Simulation summary

According to r²SCAN+SOC, rhombohedral SnAuCu in R-3m has a volume of 19.0 Å^3/atom.

At the GGA-PBEsol level, rhombohedral ordered GaP0.2Sb0.8 in R3m shows a volume of 26.8 Å^3/atom.

According to HSE06 hybrid DFT, rhombohedral MoVTa2C4 in R3m has a volume of 10.2 Å^3/atom.

According to DFT-LDA, orthorhombic RhCr in Pmma (at 6 GPa) has a computed bandgap of 0.00 eV.

According to r2SCAN meta-GGA, tetragonal NiRu5 in P4/mmm has a min. optical phonon freq. at Γ (imag. as negative) of 108.5 cm-1.

At the HSE06+D3(BJ) level, rhombohedral HfCuLiBr6 in R3 (shear strain of +0.75% between the [1-100] and [0001] directions) (remark: without LO-TO splitting) shows a highest phonon wavenumber at q = 0 (without LO–TO splitting) of 264 cm-1.

According to r²SCAN+D3(BJ), AuAlS2 in R-3m has a ΔHf of -0.91 eV/atom.

According to GGA-PBEsol, BaGaAs in P3m1 has a bulk modulus B of 43 GPa.

At the HSE06 hybrid DFT level, orthorhombic Ta2AlScO8 in Imm2 shows a computed bandgap of 4.40 eV.

According to revM11, monoclinic zirconium trisulphide in P2_1/m has a computed minimum direct energy gap of 7.066 eV. Measurements on it find a smallest direct gap of 2.57 eV (ZrSe3 type, single crystal, E perpendicular to b, optical absorption).

According to r2SCAN meta-GGA, orthorhombic Ge2Sn4SiC in Amm2 (uniaxial strain ε = -0.8% along [100]) has a min. optical phonon freq. at Γ (imag. as negative) of 47.42 cm-1.

At the r2SCAN meta-GGA level, orthorhombic Ga3Sr2Ge in Pmm2 (cell parameters taken from Sr2Al3Ge) shows a computed bandgap of 0.00 eV.